Formula & Case & Functional & Remark & Quadrupole coupling C_Q of ¹⁷O [MHz] \\
\hline
glassy InGaZnO$_4$ & O atom (bonded to 4 In; 3.52 Å from the defect) at interstitial H (charge +1; as a hydroxyl; nearest metals Ga at 2.4 Å, In at 2.5 Å, In at 2.7 Å, In at 2.9 Å and In at 3.0 Å) & HSE06 on r2SCAN geometries & such values missed their lab check; a learned potential made the glass & -2.09 \\